Computed values

Q: What does r2SCAN+rVV10 give for the reaction O-H* + Al(iBu)3 → O-Al(iBu)2* + isobutane (Al(iBu)3 = triisobutylaluminium) at a full inhibitor layer of (dimethylamino)trimethylsilane (bound by SiMe3(NMe2) + H* → SiC3H9* + C2H7N; 2.8 per nm²), less one molecule per cell, on a-SiO2 slab with 4.1 surface OH per nm² (slab cell with a surface area of 1.45 nm²) (remark: one patch of a glass that a learned potential made; the slab has a lower form)?
A: The length of the reacting H–C bond in the transition-state structure is 1.64 Å, the length of the reacting Al–O bond in the transition-state structure is 1.97 Å, the length of the reacting O–H bond in the transition-state structure is 1.10 Å and the length of the reacting Al–C bond in the transition-state structure is 2.11 Å.

Q: What does r2SCAN+rVV10 give for the reaction C2H5S2* → C2H4S + S* + H* at a full inhibitor layer of 1,2-ethanedithiol (bound by ethanedithiol + OH* → C2H5S2* + H2O; 3.3 per nm²) on a-HfO2 slab with 6.7 surface OH per nm² (slab cell with a surface area of 1.19 nm²) (remark: one patch of a glass that a learned potential made)?
A: The Bader charge on the reacting O atom in the transition state is -1.34 e, the Bader charge on the reacting S atom in the transition state is -0.94 e and the Bader charge on the reacting H atom in the transition state is 0.53 e.

Q: What does r2SCAN+rVV10 give for H2 adsorbed on a full inhibitor layer of ethanethiol (bound by EtSH → C2H5S* + ½ H2; 5.0 per nm²) on bare TiN(100) (1.78 nm² cell)?
A: The change in the surface-normal dipole moment per cell on adsorption, positive if its positive end is on the vacuum side is -0.01 e Å, the change in work function upon adsorption is 0.00 eV, the vibrational zero-point term in the adsorption energy is 0.15 eV and the adsorption entropy from harmonic vibrational frequencies at 250 °C and 1 bar is -115 J/(mol K).

Q: What does optB88-vdW//r2SCAN+rVV10 give for the reaction C2H5S* + H2O → EtSH + OH* at a full inhibitor layer of ethanethiol (bound by EtSH → C2H5S* + ½ H2; 6.1 per nm²) on bare W(110) surface (slab cell with a surface area of 1.48 nm²) (remark: r2SCAN+rVV10 missed its lab check on layers' densities and losses)?
A: The energy barrier with respect to the adsorbed state is 0.51 eV, the apparent barrier (transition state vs. separated reactants) is 0.38 eV, the energy change of reaction from isolated reactants to adsorbed products is 0.17 eV, the ΔE_rxn (separated reactants → separated products) is 1.43 eV and the energy cost of desorbing the volatile by-product is 1.26 eV.

Q: What does transition-state theory on r2SCAN+rVV10 give for the reaction [C6H17N2Si]* + RuCp2 → C5H5* + [C6H17N2Si]Ru(C5H5)* (RuCp2 = bis(cyclopentadienyl)ruthenium) at a full inhibitor layer of bis(dimethylamino)dimethylsilane (bound by SiMe2(NMe2)2 → SiC6H17N2* + ½ H2; 1.9 per nm²), less one molecule per cell, on bare Ru(0001) (1.57 nm² cell, gas at 10 Pa) (remark: not checked against measurements; from a constrained structure, not a true saddle; with estimated vibrations)?
A: The log10 of the rate constant from the adsorbed state in s⁻¹ at 250 °C is -0.9.

Task: estimate the transition-state theory on optB88-vdW//r2SCAN+rVV10 result for the reaction RuO4 → RuO3* + O* at a full inhibitor layer of 1-octanethiol (bound by OctSH → C8H17S* + ½ H2; 6.1 per nm²), less one molecule per cell, on bare Cu(111) surface (1.48 nm² slab cell, gas phase at 10 Pa) (remark: not checked against measurements; an unconfirmed saddle; its electronic state is in doubt; the product can fall back, so it assumes a further step that takes 1 s; with estimated vibrations).
Answer: log10 of the site-normalized net reaction rate in s⁻¹ at 150 °C, with competing channels neglected -7.6, log10 of the site-normalized net reaction rate in s⁻¹ at 250 °C, with competing channels neglected -6.0 and log10 of the site-normalized net reaction rate in s⁻¹ at 350 °C, with competing channels neglected -4.9